DFT results

crystal, space group, theory, result
Sc5HfZn4, P4/mmm, DFT-r2SCAN, mean Bader basin volume (Sc) 12.6 Å³; mean Bader basin volume (Hf) 32.6 Å³; mean Bader basin volume (Zn) 24.7 Å³
La3CoTe, Pnma, r²SCAN+rVV10, mean Bader basin volume (La) 26.4 Å³; mean Bader basin volume (Co) 26.7 Å³; mean Bader basin volume (Te) 40.5 Å³
Ag3Br3Cl2, Cm, r²SCAN+rVV10, mean Bader basin volume (Ag) 18.3 Å³; mean Bader basin volume (Br) 31.7 Å³; mean Bader basin volume (Cl) 28.2 Å³
PrAg2Si2, I4/mmm, DFT-r2SCAN, mean Bader basin volume (Pr) 20.6 Å³; mean Bader basin volume (Ag) 19.2 Å³; mean Bader basin volume (Si) 18.8 Å³
NbNiZn2, P4/mmm, DFT-r2SCAN, mean Bader basin volume (Nb) 16.0 Å³; mean Bader basin volume (Ni) 12.6 Å³; mean Bader basin volume (Zn) 13.2 Å³
Ca2Co, I4/mmm, DFT-r2SCAN, mean Bader basin volume (Ca) 20.0 Å³; mean Bader basin volume (Co) 44.1 Å³
K2PbThTe4, P2/m, r²SCAN+rVV10, mean Bader basin volume (K) 22.7 Å³; mean Bader basin volume (Pb) 27.7 Å³; mean Bader basin volume (Th) 24.4 Å³; mean Bader basin volume (Te) 50.7 Å³
LaNiF7, P21/c, r²SCAN+U, mean Bader basin volume (La) 17.7 Å³; mean Bader basin volume (Ni) 6.0 Å³; mean Bader basin volume (F) 14.2 Å³
CeNiCl6, P-31m, r²SCAN+U+rVV10, mean Bader basin volume (Ce) 17.9 Å³; mean Bader basin volume (Ni) 10.1 Å³; mean Bader basin volume (Cl) 30.7 Å³
Na3MnZr2Se6, C2/m, DFT-r2SCAN, mean Bader basin volume (Na) 9.3 Å³; mean Bader basin volume (Mn) 12.6 Å³; mean Bader basin volume (Zr) 14.0 Å³; mean Bader basin volume (Se) 34.2 Å³
BaNiAs2, Cmcm, DFT-r2SCAN, mean Bader basin volume (Ba) 24.6 Å³; mean Bader basin volume (Ni) 14.0 Å³; mean Bader basin volume (As) 24.0 Å³
Y5C2I9, P2_1/c, r²SCAN+rVV10, mean Bader basin volume (Y) 15.8 Å³; mean Bader basin volume (C) 16.5 Å³; mean Bader basin volume (I) 47.3 Å³